Computed values

| Formula | Space group | Method | Remark | Energy of mixing from Sc3Ir2Cu and Sc3Rh2Cu in the Cmmm structure [meV/atom] |
|---|---|---|---|---|
| Sc3IrRhCu | C2/m | SOGGA | doubtful: it includes the strain energy of another functional's geometry | -4.055 |